Computed values

r2SCAN predicts that Fe on Ga's site next to S on N's site in wurtzite GaN (P63mc) (charge +1, C3v symmetry) has a mean distance from S to 3 Ga neighbours (for the defect's S) of 2.252 Å and a net spin moment of 5 μB.